the Y₂IrNi(010) surface (space group #38) (t_film = 5.8 Å) was studied in DFT (PBEsol), where its surface energy equals 1.65 J/m^2.
Within DFT (PBEsol), the (010) surface of TiMo11 (space group Cmmm) (19.9 Å film) is found to have a theoretical band gap of 0.00 eV.